Simulation summary

DFT-r2SCAN predicts that a Zn atom (with a share of the trapped electrons; neighbours O at 1.98 and 1.98 Å; H at 1.94 Å; nearest metal Ga at 2.49 Å; 1.23 Å from the defect) at an O vacancy holding one H (charge -1; as H on metal; the missing O was bonded to 1 Ga and 2 Zn; nearest metals Zn at 1.2 Å, Zn at 1.8 Å, Ga at 1.9 Å, Zn at 3.3 Å and Ga at 3.8 Å) in underdense amorphous InGaZnO4 of density 5.53 g/cm³ (remark: not checked against measurements; a learned potential made the glass; it may ionize in a larger cell; metals trap two of the electrons, and in HSE06 such forms are almost never as stable as charge +1; without the cell's charged background, about 0.2 eV higher per unit of positive charge; with the core hole its sign may differ) has an initial-state ΔBE(Zn 1s) vs. the Zn mean in the defect-free film of 0.48 eV and a Zn 1s binding energy shift in the initial-state approximation, relative to the same atom without the defect of 0.86 eV.
r²SCAN on r²SCAN+rVV10 geometries gives a surface Zn atom (bonded to 4 O; 1.3 Å below the adsorbate-free surface's top heavy atom) beside intact adsorbed SiMe3(NMe2) on hydroxylated wurtzite ZnO(0001) surface with 5.6 OH per nm² in bridge sites (adsorbed at a surface density of 0.92 × 10¹⁴ per cm²) (remark: the slab has an unscreened polarization field; a bond of the surface opens) a Bader charge on Zn in the ground state of 1.27 e and a Bader charge on core-ionised Zn, counting the hole's positive charge of 1.85 e.
DFT-HSE06 gives Ta on Zr's site next to Y on Zr's site in monoclinic ZrO2 (space group P21/c) (charge -1, spin 1/2, about C1 symmetry, nucleus: Y with 7 O at 2.18 to 2.37 Å, part of the defect, 3.34 Å from the atom with the most spin) (remark: hardly checked against measurements for such a metal; the isotropic part lacks core polarization) a ⁸⁹Y hyperfine A-tensor eigenvalue of smallest magnitude of -0.97 MHz, an yttrium-89 principal hyperfine coupling of intermediate magnitude of -1.07 MHz and an yttrium-89 principal hyperfine coupling of greatest magnitude of -1.49 MHz.
r²SCAN+rVV10 predicts that the etch step *GaF + HF(g) → *GaF-F + H (on 1 P) (HF splitting its H-F bond; once the site has reacted with 1 HF) on clean (110) surface of GaP (cell area 1.25 nm²) has a qTS(Ga) of the reacting atom (Bader) of 1.46 e, a qTS(P) of the reacting atom (Bader) of -0.70 e, a qTS(F) of the reacting atom (Bader) of -0.76 e and a qTS(H) of the reacting atom (Bader) of 0.24 e.
optB88-vdW//rev-vdW-DF2 gives SiICH3 on ZrSi2(021) (axes c < a < b), Si termination (remark: the same calculation in rev-vdW-DF2 missed its lab check) a formation energy ΔEf with respect to gaseous CH4, SiH4, HI and H2 of -1.53 eV.
r²SCAN+rVV10 + harmonic transition-state theory on rescaled rev-vdW-DF2 geometries and vibrations predicts that inward diffusion of H at the ferromagnetic Ni(100) surface (1.8 H atoms/nm², from its most stable site up to 2.15 Å deep to that 2.15 to 4.3 Å deep, no tunneling) (remark: the same calculation in rev-vdW-DF2 missed its lab check) has a lg(k/s⁻¹) at 200 °C of 8.7, a lg(k/s⁻¹) at 300 °C of 9.5 and a lg(k/s⁻¹) at 400 °C of 10.0.
CCSD(T)//ωB97X-D3(BJ) predicts that the gas-phase dissociative ionization e⁻ + Nb(SiH3)F4 → NbF4 + SiH3⁺ + 2 e⁻ (remark: not checked against measurements) has a reaction threshold energy from thermochemistry at 0 K of 9.91 eV.
LC-ωPBE-D3(BJ)/SMD//B3LYP-D4 predicts that splitting of Si(OH)3–CH3 (a cluster mimicking low-k organosilica) at the Si–C bond by HF under aqueous conditions (2 additional explicit H₂O, etchant at 1 mol L⁻¹, alternative pathway (associative) rather than the lowest found) (remark: this method missed its lab check) has an overall free-energy barrier ΔG‡ (25 °C, largest climb from the reactants or any earlier minimum) of 176.8 kJ mol⁻¹.
r²SCAN+rVV10//rev-vdW-DF2 predicts that SiH2I2* → SiH2I* + I* over Ni-terminated δ-phase Ni2Si(100) (setting b < a < c) carrying 22.9 Ni atoms nm⁻² (A = 1.05 nm²) (remark: the same calculation in rev-vdW-DF2 missed its lab check on clean surfaces' barriers; may include the slab's own magnetism; it may split as it lands; the saddle is mainly another motion than the bond's breaking; further bonds break past the saddle) has an activation energy (Ea) relative to the adsorbed reactant state of 0.11 eV.
r²SCAN on r²SCAN+rVV10 geometries predicts that the reaction Si-Si + H2 → Si-H + H-Si of one molecule with one Si-Si bond in Si-rich a-SiN:H with 13 at.% H (Si52N56H16 model) (at one 2.37 Å bond picked as typical, with the attacked Si bonded to 2 N and 2 Si, and the leaving Si to 1 H, 2 N and 1 Si at angles of 100°, 114° and 119° to the bond) (remark: barely checked against measurements; the glass is a bond-switching model; other bonds change too; probably about 0.2 eV too low, to judge by coupled cluster on molecules; the highest of 2 saddles; a higher saddle may lie on the way) has a reaction barrier measured from the free molecule and the empty glass of 2.83 eV and an activation energy relative to the molecule's lowest-energy state next to the bond of 2.84 eV.
DFT-r2SCAN predicts that boron interstitial at the coincident-site interface joining IrAl(110) to the O-terminated α-quartz-type SiO2(0001) face (ground-state interstitial site, one solute per 1.27 nm² of interface, 10:6 surface-cell match, rotation angle 0°, SiO2 under 1.4% and -0.6% in-plane strain) (remark: not checked against measurements; an idealized interface, with no sites tried inside the SiO2; the partner has distorted; the host has moments that may be an artifact) has a ΔE_seg (bulk interstitial reference in IrAl, negative = segregation favored) of -5.89 eV.
PBE0-D3(BJ) on r²SCAN+rVV10 geometries gives one Ne atom in amorphous TiSi2O6 (remark: not checked against measurements; a learned potential made the glass; in some cells counted from a lower form of the glass) an E_sol (most stable site, vs. free gas, < 0 if bound, median of 5 cells) of -0.10 eV.
HSE06-D3(BJ)//r²SCAN+rVV10 gives the reaction Ti* + F* + HI(g) → TiI* + HF(g) at a top Ti atom (originally bonded to 4 O and 2 F) on fluorinated anatase TiO2(101), with 10.3 F per nm² (1.16 nm² cell) (remark: not checked against measurements) a reaction energy of the ligand's uptake of -0.01 eV.
DFT-r2SCAN gives Y diffusion via vacancies in trigonal C1 Ta2 (space group No. 164) (substitutional on the Ta site, paired with V_Ta) (remark: not checked against measurements) an impurity–vacancy binding energy (positive if attractive) of 1.11 eV.
DFT-HSE06 gives vanadium (V, which isn't a vacancy) on Si's site next to interstitial F in 4H-SiC (space group P63mc) (4H polytype, charge -1, spin 1/2, on the hexagonal site of Si, about Cs symmetry, nucleus: Si with 4 C at 1.89 to 1.91 Å, 3.11 Å from the atom with the most spin, mean of 2 alike) (remark: a mean over unlike nuclei or directions) a net unpaired spin inside the atomic Voronoi polyhedron of 0.004 electrons, a s-orbital spin population in the atom's PAW sphere of 0.001 electrons and a l = 1 component of the spin population in the atom's PAW sphere of 0.002 electrons.
rev-vdW-DF2 gives Zr in place of one Si atom 0.6 Å below the Co/Si-terminated CoSi(100) surface a Zr z-coordinate relative to the top atoms of the clean slab (positive towards vacuum) of -0.29 Å, a deviation of the zirconium atom from the regular lattice position of 0.36 Å, a Zr–Co nearest-neighbour distance of 2.38 Å, a Zr–Si nearest-neighbour distance of 2.76 Å, a Bader effective charge of Zr of 1.34 e and a maximum displacement of the host atoms of 0.23 Å.
a mean-field microkinetic model on RPBE//rev-vdW-DF2 (worse than guessing on published processes) gives thermal ALD of Al3Ti on Al-terminated Al3Ti(110) using Ti(CH3)Cl3 and then Al(CH3)3 (doses: 10 Pa for 2 s then 100 Pa for 10 s, with 5 s purges) (remark: this model missed its lab check; growth from the precursor alone may be false; the model has no sink for the precursor's carbon, so any that stays limits growth; saturation is unsure, as dense layers rebuild the surface; the cycles deposit an excess of the co-reactant's metal, with solid C favoured; the co-reactant alone keeps depositing its own metal; not yet steady) a net Al deposition per ALD cycle at 400 °C of 3.1 atoms/nm².
DFT-HSE06 gives B on Si's site next to interstitial Ni in diamond cubic Si (space group Fd-3m) (charge 0, spin 1/2, about Cs symmetry, nucleus: B with 4 Si at 2.07 to 2.17 Å and 1 Ni at 2.10 Å, part of the defect, 2.1 Å from the atom with the most spin) (remark: in a test radical the isotropic part was over 25% off the all-electron value) a smallest-magnitude principal value of the ¹¹B hyperfine tensor of -1.72 MHz, an intermediate-magnitude principal value of the ¹¹B hyperfine tensor of 3.76 MHz, a ¹¹B hyperfine tensor eigenvalue of largest magnitude of 8.33 MHz and a core spin-polarisation contribution to the ¹¹B Fermi contact term of -4.66 MHz.
r²SCAN+rVV10 predicts that the removal of one surface atom as H2O(g) on reconstructed hydroxylated hexagonal La2O3(0001) with OH groups after adsorption of 5.0 HF/nm² (cell area 1.20 nm²) (remark: not checked against measurements; a rebuilt layer, which a real surface needn't reach; an upper bound) has an energy of removal at the most favourable site found, using surface ligands where any are needed of 1.80 eV.
HSE06-D3(BJ) predicts that the band of the Se-H stretch of SeH bonded to Hf (one mode per cell) at the reacting site after the step O-HfCl3* + H2Se → O-HfCl2(SeH)* + HCl (earlier: HfCl4 binds at O-H and loses Cl as HCl) on hydroxylated α-cristobalite SiO2(101) (single silanols, 4.9 OH/nm²) (simulation cell of 1.6 nm²) (remark: not checked against measurements; the product may have lower forms) has an IR intensity per cell with the field normal to the surface of 2.9 km/mol.
ωB97X-D3(BJ) gives the pre-reactive complex for gas-phase ligand exchange between RuF5 and Al(C2H5)3 to form Ru(C2H5)F4 and Al(C2H5)2F (quartet state) a F-Al Mayer bond order (extra bond between the reactants) of 0.46, a Hirshfeld charge of the first reactant fragment of -0.32 e and an α minus β electron population on the first reactant's atoms of 2.00.
HISS predicts that O-site Cl in amorphous In-Ga mixed oxide ([In]:[Ga] = 1:5) (remark: a learned potential made the glass; not checked against measurements; a lower hop is often missed; one hop doesn't show how mobile it is; the sites that gave a value needn't be typical) has a standard deviation over sites of the lowest single-hop barrier for Cl migration, charge +1 of 0.74 eV.
HSE06 on r²SCAN geometries gives an O atom (bonded to 2 Ga and 1 Zn at 1.85 to 1.87 Å) in amorphous In-Ga-Zn-O (In:Ga:Zn = 1:4:1) (quenched structure 7, no defects) (remark: such values missed their lab check; a learned potential made the glass) a ¹⁷O quadrupole coupling C_Q (eQV_zz/h) of 4.46 MHz.
DFT-r2SCAN gives an O vacancy neighboring substitutional S on the O site in m-HfO2 (O sites with 3 Hf ligands, mean bond length 2.08 Å, and 3 Hf ligands, mean bond length 2.08 Å, net spin moment 0 μB when the charge is 0 and 1 μB when it is -1, metastable geometry at charge 0) (remark: one charge is never the lowest (negative U); the host also self-traps holes; such values missed their lab check) a photoluminescence linewidth at 0 K for recombination of a valence-band hole with the defect in charge state -1 of 0.45 eV.
ωB97M-V//ωB97X-D3(BJ) predicts that the gas-phase dissociation Cu(nacnac)(C2H4)⁺ → Cu(nacnac)⁺ + C2H4 (nacnac: N,N'-dimethyl-2,4-pentanediiminato) (remark: not checked against measurements) has a 0 K dissociation energy of 1.50 eV.
RPBE + a Boltzmann size-effect model predicts that hexagonal P1 Ru1 Ti1 (space group No. 189) (J ⟂ [-12-10] within the (10-11) surface plane, single crystal, Fuchs-Sondheimer-type diffuse surfaces with p = 0) (remark: not checked against measurements; its bulk resistivity comes from a calculation that missed its lab check; the phonons aren't converged; the lattice has imaginary phonons at 295 K in one or more functionals; the mean free path is too short for Boltzmann transport to be reliable) has an electrical resistivity as a 5 nm thin film at 295 K of 639 μΩ-cm, an electrical resistivity as a 10 nm thin film at 295 K of 624 μΩ-cm and an electrical resistivity as a 20 nm thin film at 295 K of 617 μΩ-cm.
r²SCAN+rVV10 predicts that the band of the in-plane vibration of H bonded to three Mo (mixed with the up-and-down vibration of H bonded to three Mo; 2 modes per cell) at the reacting site after the step OMe* → H2C=O* + H* (earlier: OMe is adsorbed alone) on clean (110) surface of molybdenum (simulation cell of 1.1 nm²) (remark: such values missed their lab check in r2SCAN+rVV10; the product may have lower forms) has a lowest harmonic frequency in the band of 818 cm⁻¹ and an ω_harm (highest mode of the band) of 828 cm⁻¹.
HSE06 on r²SCAN geometries predicts that a Zn atom (bonded to 4 O; 2.38 Å from the defect) at interstitial H (charge +1; as a hydroxyl; nearest metals Zn at 2.4 Å, Zn at 2.5 Å, In at 2.6 Å, In at 2.7 Å and In at 2.7 Å) in amorphous indium zinc oxide with an atomic In:Zn ratio of 1:3 (remark: such values missed their lab check; a learned potential made the glass) has a ⁶⁷Zn NMR quadrupolar coupling parameter C_Q of 27.4 MHz.
PBEsol on r²SCAN+rVV10 geometries predicts that a free-standing (101) film of 6 cation layers cut from tetragonal (P42/nmc) ZrO2 (indexed on a 3.6 × 3.6 × 5.2 Å cell, with 2 H2O taken up on each face, doped with 1 Si for Zr per 45 Å² cell, dopants in the outermost cation layer) (remark: not checked against measurements; sensitive to the arrangement of H) has a doping-induced change in the vacuum level difference (dopant-side surface minus opposite surface) of 0.07 eV.
LAK on r²SCAN geometries gives an O atom (bonded to 2 Ga and 2 Zn; 2.76 Å from the defect) at interstitial H (charge -1; as a hydroxyl; nearest metals Ga at 2.4 Å, Zn at 2.7 Å, Ga at 2.8 Å, Ga at 3.0 Å and Ga at 3.0 Å) in amorphous gallium zinc oxide with an atomic Ga:Zn ratio of 2:1 (remark: such values missed their lab check; a learned potential made the glass; metals trap two of the electrons) a ¹⁷O quadrupole coupling C_Q (eQV_zz/h) of -2.98 MHz.
HSE06//r²SCAN+rVV10 gives the removal of one surface atom as GeCl2(g) on H-terminated Ge(110) surface, one H atop each top Ge atom, after Cl substitution of 2.2 H nm⁻² (cell area 1.36 nm²) (remark: not checked against measurements; an upper bound) an energy of removal at the most favourable site found, using surface ligands where any are needed of 3.58 eV.
LDA on r²SCAN+rVV10 geometries gives a substrate-free GeO2 film (tetragonal rutile, P42/mnm) with (100) orientation and 6 layers of cations (2×2 supercell, 5 H2O adsorbed on each surface per 51 Å² cell) (remark: not checked against measurements) a total energy referenced to the bulk P42/mnm rutile phase and isolated H2O molecules (T = 0 K) of -254.2 meV per cation.